{"formula": "tetragonal TiAl3", "sg": "I4/mmm", "case": "D0₂₂-type, tensile strain along [001] with all other stress components relaxed", "xc": "r2SCAN", "remark": "past the first instability in r2SCAN", "bond distance r_Ti–Al (bond with the largest elongation, ε_tensile = 22.5%) [Å]": 3.228, "bond distance r_Ti–Al (bond with the largest elongation, ε_tensile = 25%) [Å]": 3.271, "bond distance r_Ti–Al (bond with the largest elongation, ε_tensile = 27.5%) [Å]": 3.314, "bond distance r_Ti–Al (bond with the largest elongation, ε_tensile = 30%) [Å]": 3.358, "bond distance r_Ti–Al (bond with the largest elongation, ε_tensile = 32.5%) [Å]": 3.402}